Computed values

At the r2SCAN level, zirconium mononitride [Fm-3m] (under (001)[110] shear, all other stress components relaxed) shows a d<sub>min</sub>(Zr–N) at peak stress (neighbor pairs of the unstrained lattice) of 2.27 Å and a max. Zr-N interatomic distance at max. stress (zero-strain neighbor list) of 2.45 Å.

At the rev-vdW-DF2 level, the reaction Ru(CH3)Cp(CO)2(g) + 2 H2(g) → Ru(s) + 3 C2H4(g) + 2 CO(g) (remark: this method missed its lab check, putting depositions too far uphill) shows an electronic energy change of the reaction, ΔE of 2.02 eV, a reaction Gibbs energy at 200 °C with all gaseous species at partial pressures of 1 bar of 0.42 eV, a reaction Gibbs energy at 300 °C with all gaseous species at partial pressures of 1 bar of 0.06 eV and a reaction Gibbs energy at 400 °C with all gaseous species at partial pressures of 1 bar of -0.29 eV.

According to BEEF-vdW on rescaled rev-vdW-DF2 geometries, Ir(111) with one Ir atom 2.2 Å below the surface replaced by F (remark: the same calculation in rev-vdW-DF2 missed its lab check on pure metals) has an E<sub>sub</sub> (F from HF(g) − ½H<sub>2</sub>(g), Ir to Ir(s)) of 4.07 eV and a segregation energy ΔE<sub>seg</sub> referenced to a like site 4.4 Å beneath the surface (negative values favour this site) of -0.44 eV.

According to HSE06 ΔSCF on r2SCAN geometries, an O atom (of a hydroxyl; neighbours Zn at 1.99 Å (which has 4 O), Zn at 2.07 Å (4 O), Zn at 2.08 Å (5 O); H at 0.988 Å; 0.99 Å from the defect) at interstitial H (charge -1; as a hydroxyl; nearest metals Zn at 2.3 Å, Zn at 2.6 Å, Zn at 2.6 Å, In at 2.7 Å and Zn at 2.9 Å) in amorphous InGaZnO4 (cooled at 3 K/ps) (remark: a learned potential made the glass; metals trap two of the electrons, and in HSE06 such forms are almost never as stable as charge +1; includes a lasting rearrangement of the glass; without the cell's charged background, about 0.2 eV higher per unit of positive charge) has an O 1s chemical shift in binding energy, referenced to the average of all O sites in the defect-free film of 1.74 eV.

According to LAK on r2SCAN geometries, an O atom (bonded to 2 In and 1 Zn; 3.16 Å from the defect) at an O vacancy (charge 0; the missing O was bonded to 4 Zn; nearest metals Zn at 1.7 Å, Zn at 1.8 Å, Zn at 2.0 Å, Zn at 2.1 Å and Zn at 2.8 Å) in a-In–Ga–Zn–O with cation ratio In:Ga:Zn = 1:1:4 (remark: such values missed their lab check; a learned potential made the glass) has a C_Q(¹⁷O) of 3.14 MHz.

At the transition-state theory on optB88-vdW//r2SCAN+rVV10 level, the reaction O-H* + HfCp2Me2 → O-Hf(C5H5)2Me* + CH4 (HfCp2Me2 = bis(cyclopentadienyl)dimethylhafnium) on methyl-terminated amorphous SiO<sub>2</sub> with residual OH (2.8 Si-CH<sub>3</sub> and 1.4 OH per nm²), a model of SiOCH (1.45 nm² slab cell, gas phase at 10 Pa) (remark: r2SCAN+rVV10 missed its lab check on sticking probabilities; one patch of a glass that a learned potential made; the slab may have a lower form) shows an Arrhenius activation energy E<sub>a</sub> with the adsorbed state as initial state, T = 250 °C of 0.35 eV, a decadic logarithm of the rate coefficient in s⁻¹ for reaction out of the adsorbed state at 250 °C of 7.7, a decadic logarithm of the reverse reaction rate constant, k in s⁻¹, at 250 °C of -14.4 and a log10 of the reaction probability at 250 °C of -2.4.

According to rev-vdW-DF2, the dissociation of adsorbed NH into adsorbed H and N on Si-terminated Mo<sub>5</sub>Si<sub>3</sub>(110) has a length of the breaking N-H bond in the transition state of 1.52 Å, a magnitude of the TS imaginary frequency with the slab atoms held fixed of 1254 cm-1, a net charge on the adsorbate at the saddle point (Bader partitioning) of -1.47 e and a zero-point vibrational energy correction to the forward reaction barrier of -0.17 eV.

According to LAK ΔSCF on r2SCAN geometries, an O atom (bonded to 2 Zr at 2.10 to 2.33 Å and 2 Hf at 2.15 to 2.20 Å; 4.1 Å into the orthorhombic Hf0.5Zr0.5O2 from the electrode's outer plane that the polarization points towards) in a stack of slab of orthorhombic Hf<sub>0.5</sub>Zr<sub>0.5</sub>O<sub>2</sub> between the (001) faces of two tungsten electrodes, with a further 6.0 O atoms per square nanometre (remark: atoms' shifts narrowly missed their lab check; one small model of the interface; the stack has a lower, rebuilt form; the shift's zero is unsure by a few tenths of an eV) has an O 1s BE shift (vs. mean line in orthorhombic Hf<sub>0.5</sub>Zr<sub>0.5</sub>O<sub>2</sub>, 3–5.5 Å from the metal) of 0.34 eV.

At the B2GP-PLYP-D3(BJ)//ωB97X-D3(BJ) level, gaseous IrCl2⁻ (triplet, anion of: iridium dichloride) (remark: the singlet is spin-contaminated, so the true gap is probably about twice this) shows an electronic energy of the singlet state with respect to the triplet state of 0.43 eV.

At the transition-state theory on rev-vdW-DF2//r2SCAN+rVV10 level, tricarbonyl(trimethylenemethane)ruthenium adsorbed on a full inhibitor layer of acetylacetone (enol) (bound by Hacac → C5H7O2* + ½ H2; 2.7 per nm²), less one molecule per cell, on bare copper(111) (A = 1.48 nm² per cell) (remark: not checked against measurements; the inhibitors move aside, over an unknown barrier; with estimated vibrations) shows an Arrhenius desorption activation energy of the intact molecule at 250 °C of 0.51 eV, a log10 k<sub>des</sub> (k<sub>des</sub> in s⁻¹) for desorption of the intact molecule at 150 °C of 11.5 and a log10 k<sub>des</sub> (k<sub>des</sub> in s⁻¹) for desorption of the intact molecule at 250 °C of 12.7.

According to HSE06 on r2SCAN geometries, slip by 1/6[11-2] on (111) in GaN [F-43m] (in the glide set, beside an intrinsic fault, as in twinning) (remark: not checked against measurements) has an unstable SFE with respect to the perfect crystal, out-of-plane relaxation only of 1822 mJ/m² and a generalized stacking fault energy (GSFE) at the end of the slip path, referenced to the perfect crystal, relaxed only normal to the fault plane of -72.0 mJ/m².

According to optB86b-vdW, a parallel bilayer of BN sliding from Ab Bc to Ab Ca stacking (under a vertical pressure of 1 GPa, sites lettered from the bottom, anions in capitals) (remark: the same calculation in r2SCAN+rVV10 missed its lab check; sensitive to the choice of valence shells) has a domain wall (DW) width (shear type, Frenkel-Kontorova estimate) of 5.95 nm.

According to r2SCAN on r2SCAN+rVV10 geometries, a freestanding (111)-oriented HfO<sub>2</sub> thin film 5 cation layers thick, cut from the ferroelectric orthorhombic Pca2_1 phase (polar axis: c, cell area: 45 Å², adsorbed H<sub>2</sub>O: 1 per face, H⁺ moved from positive to negative face: 1) (remark: not checked against measurements; sensitive to the arrangement of H) has a ΔE<sub>vac</sub> (P+ surface minus P− surface) of 0.63 eV.

At the r2SCAN level, C [Fd-3m] (in uniaxial strain normal to (110), lateral lattice held) shows a σ<sub>true</sub> (tension, ε = 1.2%) of 13.9 GPa, a σ<sub>true</sub> (tension, ε = 3%) of 32.7 GPa, a σ<sub>true</sub> (tension, ε = 6%) of 59.0 GPa, a σ<sub>true</sub> (tension, ε = 9%) of 79.6 GPa, a σ<sub>true</sub> (tension, ε = 12%) of 95.1 GPa and a σ<sub>true</sub> (tension, ε = 15%) of 106.1 GPa.

At the PBE0-D3(BJ)/SMD//B3LYP-D4 level, the reaction of Nb(O)(OH)2(ONb(O)(OH)2) with HCl in water to yield Nb(O)Cl(OH)2 and Nb(O)(OH)3 (undissociated molecules at 1 mol/L in pure water, no explicit solvent) (remark: checked against only a few measurements) shows a G(products) − G(reactants) at 25 °C of -19.9 kJ/mol.

At the scalar-relativistic ωB97M-V level, a neutral Kr atom interacting with a neutral Ir atom in vacuum (lowest electronic state found, classical scattering, repulsive part of the potential, vs. center-of-mass energy) (remark: not checked against measurements) shows a momentum-transfer cross section at 100 eV of 4.97 Å², a momentum-transfer cross section at 300 eV of 3.25 Å², a momentum-transfer cross section at 1000 eV of 1.86 Å² and a momentum-transfer cross section at 3000 eV of 1.02 Å².